Computed values

With ωB97X-D3(BJ), we obtain for gaseous FeO⁻ (quartet, anion of: iron monoxide) a d(Fe–O) of 1.642 Å.
Calculations on gaseous FeOBr⁻ (quintet, anion of: bromooxoiron) with ωB97X-D3(BJ) yield a d(Fe–O) of 1.660 Å, a d(Fe–Br) of 2.420 Å and a Br–Fe–O angle of 180 degrees.